Simulation summary

1. bare Ru(0001) versus amorphous HfO2 with 6.7 OH per nm², initial uptake of HfCl4 after the inhibitor iodoethane (100 Pa; a full layer wherever it stays), precursor at 10 Pa: transition-state theory on r2SCAN+rVV10 (no better than guessing on published processes) (remark: this method missed its lab check on sticking probabilities; first steps on ideal surfaces, not a film's selectivity; one patch of a glass that a learned potential made; this approach missed its lab check on selectivity; uptake on HfO2 may be too high; uptake on Ru(0001) may be too high) log10 of the uptake selectivity for Ru(0001) over HfO₂ (ratio of rates) at 150 °C -10.1